- amorphous In-Ga-Zn-O (In:Ga:Zn = 3:1:1), Zn atom (bonded to 4 O; 3.91 Å from the defect) at interstitial H (charge -1; as H on metal; nearest metals Zn at 1.6 Å, In at 2.3 Å, In at 2.6 Å, Zn at 3.7 Å and Ga at 3.7 Å): r2SCAN (remark: such values missed their lab check; a learned potential made the glass; usually not the lowest form at this charge; includes a lasting rearrangement of the glass) ⁶⁷Zn quadrupolar coupling constant C_Q 30.4 MHz, η (EFG) 0.88
- amorphous In-Ga-Zn-O (In:Ga:Zn = 4:1:1), Zn atom (bonded to 4 O; 2.51 Å from the defect) at interstitial H (charge +1; as a hydroxyl; nearest metals Zn at 2.4 Å, Zn at 2.5 Å, In at 2.6 Å, Ga at 2.6 Å and Ga at 2.8 Å): LAK on r2SCAN geometries (remark: such values missed their lab check; a learned potential made the glass) ⁶⁷Zn quadrupolar coupling constant C_Q 10.9 MHz
- a-GaZnO (Ga:Zn = 1:5), Zn atom (bonded to 3 O and 1 H; to 4 O without the defect; 1.74 Å from the defect) at an O vacancy holding one H (charge -1; as H on metal; the missing O was bonded to 1 Ga and 3 Zn; nearest metals Ga at 1.6 Å, Zn at 1.7 Å, Zn at 2.1 Å, Zn at 2.2 Å and Zn at 3.0 Å): r2SCAN (remark: such values missed their lab check; a learned potential made the glass; it may ionize in a larger cell; metals trap two of the electrons, and in HSE06 such forms are almost never as stable as charge +1) ⁶⁷Zn quadrupolar coupling constant C_Q 32.1 MHz, η (EFG) 0.57
- a-InZnO (In:Zn = 1:2), Zn atom (bonded to 4 O; 3.92 Å from the defect) at an O vacancy with two H 4.1 and 4.2 Å away (charge 0; as two H on metals; the missing O was bonded to 4 In; the metals nearest to the vacant site are In at 2.3 Å, In at 2.6 Å, In at 2.6 Å, In at 2.8 Å and Zn at 3.0 Å): LAK on r2SCAN geometries (remark: such values missed their lab check; a learned potential made the glass; the sign means little, as η is near 1) ⁶⁷Zn quadrupolar coupling constant C_Q 15.9 MHz
- a-InZnO (In:Zn = 2:1), Zn atom (bonded to 4 O at 1.98 to 2.14 Å), defect-free quenched configuration #4: LAK on r2SCAN geometries (remark: such values missed their lab check; a learned potential made the glass; the sign means little, as η is near 1) ⁶⁷Zn quadrupolar coupling constant C_Q 18.6 MHz
- amorphous In-Ga-Zn-O (In:Ga:Zn = 3:2:1), Zn atom (bonded to 4 O; 3.51 Å from the defect) at an O vacancy (charge 0; the missing O was bonded to 2 In and 1 Ga; nearest metals In at 1.7 Å, In at 1.9 Å, Ga at 2.6 Å, Ga at 3.1 Å and Ga at 3.4 Å): LAK on r2SCAN geometries (remark: such values missed their lab check; a learned potential made the glass) ⁶⁷Zn quadrupolar coupling constant C_Q 24.7 MHz
- a-InZnO (In:Zn = 1:5), Zn atom (bonded to 4 O; 3.51 Å from the defect) at an O vacancy (charge +2; the missing O was bonded to 1 In and 3 Zn; nearest metals Zn at 2.0 Å, Zn at 2.2 Å, Zn at 2.5 Å, In at 2.6 Å and In at 3.3 Å): r2SCAN (remark: such values missed their lab check; a learned potential made the glass) ⁶⁷Zn quadrupolar coupling constant C_Q 35.8 MHz, η (EFG) 0.50
- amorphous In-Ga-Zn-O (In:Ga:Zn = 5:1:3), Zn atom (bonded to 4 O; to 5 O without the defect; 3.64 Å from the defect) at an O vacancy (charge +2; the missing O was bonded to 1 In, 1 Ga and 1 Zn; nearest metals Ga at 1.8 Å, Zn at 2.1 Å, In at 2.4 Å, Zn at 3.3 Å and In at 3.4 Å): HSE06 on r2SCAN geometries (remark: such values missed their lab check; a learned potential made the glass) ⁶⁷Zn quadrupolar coupling constant C_Q 25.8 MHz
- amorphous In-Ga-Zn-O (In:Ga:Zn = 1:3:6), Zn atom (bonded to 5 O; 3.91 Å from the defect) at an O vacancy with one H 4.0 Å away (charge -1; as H on metal; the missing O was bonded to 2 Ga and 2 Zn; the metals nearest to the vacant site are Ga at 1.3 Å, Zn at 1.8 Å, Zn at 2.0 Å, Zn at 3.1 Å and Ga at 3.6 Å): r2SCAN (remark: such values missed their lab check; a learned potential made the glass; metals trap two of the electrons, and in HSE06 such forms are almost never as stable as charge +1; includes a lasting rearrangement of the glass) ⁶⁷Zn quadrupolar coupling constant C_Q 17.2 MHz, η (EFG) 0.69
- amorphous InGaZnO4 (cooled at 3 K/ps), Zn atom (with a share of the trapped electrons; neighbours O at 1.98, 2.06 and 2.13 Å; nearest metal Ga at 2.44 Å; 1.72 Å from the defect) at an O vacancy holding one H (charge -1; as H on metal; the missing O was bonded to 2 Ga and 2 Zn; nearest metals Ga at 1.6 Å, Zn at 1.7 Å, Zn at 2.0 Å, Ga at 2.5 Å and Zn at 3.4 Å): LAK on r2SCAN geometries (remark: such values missed their lab check; a learned potential made the glass; it may ionize in a larger cell; metals trap two of the electrons, and in HSE06 such forms are almost never as stable as charge +1) ⁶⁷Zn quadrupolar coupling constant C_Q 20.9 MHz, η (EFG) 0.11
- amorphous In-Ga-Zn-O (In:Ga:Zn = 2:1:2), Zn atom (bonded to 4 O at 1.98 to 2.10 Å), defect-free quenched configuration #6: r2SCAN with semicore states (remark: such values missed their lab check; a learned potential made the glass) ⁶⁷Zn quadrupolar coupling constant C_Q 7.4 MHz
- amorphous In-Ga-Zn-O (In:Ga:Zn = 2:1:3), Zn atom (bonded to 4 O; 3.56 Å from the defect) at an O vacancy holding one H (charge -1; as H on metal; the missing O was bonded to 2 In and 1 Ga; nearest metals In at 1.9 Å, Ga at 1.9 Å, In at 2.4 Å, Zn at 2.6 Å and Zn at 3.3 Å): r2SCAN (remark: such values missed their lab check; a learned potential made the glass; it may ionize in a larger cell; metals trap two of the electrons, and in HSE06 such forms are almost never as stable as charge +1; the sign means little, as η is near 1) ⁶⁷Zn quadrupolar coupling constant C_Q 12.9 MHz, η (EFG) 0.92